r²SCAN+rVV10 predicts that AgBe2AlTe4 (No. 31) has a mass density of 5.27 g/cm³ and a cohesion energy of 3.48 eV atom⁻¹.
r²SCAN gives TlIn$_{3}$As$_{2}$P$_{2}$ (Cmm2) a mass density of 5.72 g/cm³, an E$_{compound}$ − E$_{competing}$ phases of 49 meV atom⁻¹ and a cohesion energy of 2.98 eV atom⁻¹.